Relaxed structures from a DFT study of an ordered monolayer of the phosphonic acid C12H27O3P (R-PO(OH)2 → RPO3H* + H*, R = dodecyl, H* on a surface anion) on bare wurtzite ZnO(10-10)

They can include metastable forms, forms that only their symmetry keeps from distorting, and reference structures, such as a clean host or a free molecule. Many lattices were held, and may come from another functional. Learned potentials proposed many of the starting structures, and made any amorphous part.

A slab (12 C, 27 H, 19 O, 1 P and 16 Zn atoms), relaxed in rev-vdW-DF2 with the first 16 atoms held:
75
Lattice="-3.2257 5.1962 0 -3.2257 -5.1962 0 0 0 48" pbc="T T F"
O -4.84 1.972 1
O -1.615 1.972 1
Zn -4.844 0.163 1.344
Zn -1.618 0.163 1.344
Zn -3.227 -2.618 1.815
Zn -3.227 2.578 1.815
O -3.231 -0.655 1.964
O -3.231 4.541 1.964
O -3.223 -3.255 3.765
O -3.223 1.941 3.765
Zn -3.227 -0.017 3.878
Zn -3.227 5.179 3.878
Zn -4.836 2.556 4.675
Zn -1.61 2.556 4.675
O -4.839 -0.666 4.758
O -1.613 -0.666 4.758
Zn -4.838 -0.031 6.64
O -4.852 1.95 6.591
O -1.611 1.955 6.603
Zn -1.611 -0.028 6.652
Zn -3.226 -2.672 7.617
O -3.226 -0.681 7.58
Zn -3.238 2.574 7.556
O -3.221 4.566 7.621
Zn -3.309 -0.029 9.43
O -3.285 1.948 9.422
O -3.213 -3.25 9.545
Zn -6.355 -0.04 9.519
O -1.623 -0.655 10.356
O -4.809 -0.718 10.493
Zn -4.84 2.538 10.534
Zn -1.668 2.534 10.461
H -1.681 -0.147 11.219
H -4.382 -0.385 11.874
O -2.018 1.357 12.017
O -4.353 2.352 12.415
O -3.937 -0.149 12.808
P -3.324 1.302 12.865
H -0.986 0.459 14.098
C -2.803 1.538 14.57
H -2.419 2.574 14.622
C -1.697 0.533 14.939
H -2.139 -0.474 15.057
H -3.676 1.469 15.241
H -5.595 -0.156 15.572
H -3.716 -3.262 16.052
C -0.912 0.92 16.191
C -6.226 -0.063 16.478
H -3.422 4.124 16.657
H -3.587 -0.751 17.051
H -1.585 0.983 17.068
H -4.924 1.345 17.482
C -5.354 0.34 17.666
C -4.224 -0.649 17.952
H -4.653 -1.655 18.131
H -1.586 -1.336 18.545
H -5.985 0.446 18.57
H -2.93 0.758 18.968
C -3.358 -0.248 19.146
C -2.229 -1.235 19.441
H -2.658 -2.241 19.618
H -3.999 -0.145 20.043
H -2.828 3.268 20.046
H -0.943 0.177 20.457
C -1.371 -0.829 20.639
C -3.468 3.383 20.943
H -3.897 2.381 21.138
H -4.037 -2.499 21.543
H -2.017 -0.725 21.532
H -5.403 -0.392 21.937
C -2.6 3.8 22.131
C -4.697 -2.385 22.42
H -1.872 1.813 22.661
H -3.239 3.908 23.027
H -4.074 -2.059 23.268

A slab (24 C, 54 H, 46 O, 2 P and 40 Zn atoms), relaxed in rev-vdW-DF2 with the first 40 atoms held:
166
Lattice="3.2257 10.3924 0 -6.4513 5.1962 0 0 0 48" pbc="T T F"
O -1.615 1.972 1
O -4.84 7.168 1
O -1.615 7.168 1
O 1.611 7.168 1
O -1.615 12.364 1
Zn -4.844 5.359 1.344
Zn -1.618 5.359 1.344
Zn 1.607 5.359 1.344
Zn -1.618 10.555 1.344
Zn 1.607 10.555 1.344
Zn -0.001 2.578 1.815
Zn -3.227 7.774 1.815
Zn -0.001 7.774 1.815
Zn -3.227 12.97 1.815
Zn -0.001 12.97 1.815
O -3.231 4.541 1.964
O -0.005 4.541 1.964
O -3.231 9.737 1.964
O -0.005 9.737 1.964
O -3.231 14.933 1.964
O 0.003 1.941 3.765
O -3.223 7.137 3.765
O 0.003 7.137 3.765
O -3.223 12.333 3.765
O 0.003 12.333 3.765
Zn -3.227 5.179 3.878
Zn -0.001 5.179 3.878
Zn -3.227 10.376 3.878
Zn -0.001 10.376 3.878
Zn -3.227 15.572 3.878
Zn -1.61 2.556 4.675
Zn -4.836 7.752 4.675
Zn -1.61 7.752 4.675
Zn 1.616 7.752 4.675
Zn -1.61 12.948 4.675
O -4.839 4.53 4.758
O -1.613 4.53 4.758
O -4.839 9.726 4.758
O -1.613 9.726 4.758
O 1.612 9.726 4.758
O -1.629 1.962 6.595
Zn -4.831 5.16 6.649
O -4.856 7.14 6.586
O -1.623 7.144 6.62
O 1.608 7.133 6.577
Zn 1.586 10.377 6.641
O -1.585 12.328 6.593
Zn -1.638 5.151 6.664
Zn -4.839 10.348 6.651
Zn -1.606 10.341 6.659
Zn -3.218 12.94 7.52
Zn -0.014 2.566 7.572
O -0.002 4.554 7.603
Zn -3.265 7.72 7.581
Zn 0.02 7.736 7.566
O -3.231 9.708 7.598
O 0.009 9.725 7.633
Zn 0.006 12.953 7.619
O -3.242 14.925 7.566
O -3.249 4.553 7.656
O -0.002 1.94 9.438
Zn 3.211 10.379 9.405
O -3.241 12.35 9.394
Zn -0.108 5.112 9.511
O -3.301 7.102 9.519
O 0.03 7.109 9.496
Zn -3.158 10.381 9.471
Zn -0.076 10.37 9.533
O 0.029 12.337 9.517
Zn -3.184 5.102 9.603
Zn -1.633 7.855 10.132
O -4.903 4.477 10.435
O -4.83 9.728 10.403
O -1.636 9.699 10.444
O 1.608 9.677 10.439
Zn -1.62 12.842 10.44
O -1.616 4.497 10.496
Zn -4.892 7.704 10.531
Zn 1.642 7.678 10.497
Zn -1.587 2.589 10.578
H -4.8 10.201 11.278
H 1.671 10.212 11.287
H -5.143 4.702 11.411
O -1.31 1.396 12.112
O 1.973 6.649 12.128
O -1.927 12.279 12.247
O -5.327 7.421 12.386
O -5.94 4.969 12.761
P 0.042 1.237 12.893
P -3.217 12.028 13.027
H -3.224 9.698 13.253
H -3.166 14.115 13.618
H -0.89 10.553 13.935
C -3.055 10.513 13.982
O -3.453 13.218 14.038
H -1.637 8.193 14.305
C -0.289 1.647 14.625
H -0.668 2.685 14.621
C -1.691 10.32 14.66
H -3.886 10.466 14.707
H -4.747 4.838 14.807
H -1.128 1.003 14.946
H -4.699 7.304 15.208
C -1.523 8.884 15.165
H 0.647 8.901 15.176
H -0.046 6.518 15.352
H -1.58 11.036 15.495
C -5.543 6.694 15.58
C -5.099 5.242 15.77
H -3.321 3.179 15.928
H -2.348 8.636 15.86
C -0.183 8.617 15.852
H -2.754 15.022 16.05
C -0.013 7.151 16.262
H 2.146 7.155 16.41
H -3.107 5.626 16.529
H 1.33 4.747 16.563
H -5.831 7.122 16.558
H -0.093 9.264 16.746
C -4.001 5.033 16.809
C -3.622 3.555 16.926
H -0.88 6.843 16.879
C 1.278 6.864 17.031
H 1.209 11.71 17.123
H -1.301 13.369 17.201
C 1.408 5.399 17.457
H -1.575 3.756 17.61
H -2.879 10.561 17.558
H -3.687 8.172 17.719
H -4.33 5.413 17.795
C -2.511 3.26 17.934
H 1.318 7.509 17.93
H 0.548 5.127 18.1
C 0.964 12.153 18.108
H 2.628 9.934 18.184
C -3.741 10.283 18.198
H 0.023 11.665 18.432
C -3.611 8.818 18.615
H -1.449 8.8 18.713
H -0.221 1.944 18.811
H -2.21 6.412 18.83
H -2.77 3.706 18.913
C -1.152 1.419 19.102
H -3.67 10.926 19.096
C 2.348 10.309 19.189
H -2.43 13.306 19.185
H -4.47 8.544 19.26
C -2.307 8.507 19.351
H 1.41 9.783 19.457
C -2.16 7.035 19.742
H -5.309 5.291 19.946
H 0.018 7.017 19.88
H -1.421 1.807 20.103
C -2.706 13.629 20.206
C -3.01 15.127 20.188
H -2.239 9.137 20.259
H -3.024 6.734 20.363
C -0.859 6.74 20.49
H -3.631 13.076 20.458
H -0.768 5.672 20.742
H -3.888 3.393 20.951
H 3.144 10.259 21.203
H -1.379 12.168 21.152
C -1.597 13.248 21.184
H -0.803 7.314 21.429
H -1.875 13.504 22.22
